Simulation summary

r²SCAN predicts that Si₂CGe in Fmm2 (remark: doubtful: differences from other cells or methods may come from unequal k-meshes, smearings or other settings) has an ω_max(Γ) of the simulation cell of 691.7 cm⁻¹.
B3LYP predicts that K₂ZnGeCl₆ in R3 (+3% biaxial strain in the (10-10) plane) has a calculated smallest valence-to-conduction band gap at the same k-point of 5.260 eV, a strain energy per atom of 2.153 meV/atom and a half-trace of the in-plane stress tensor (compression negative) of 0.325 GPa.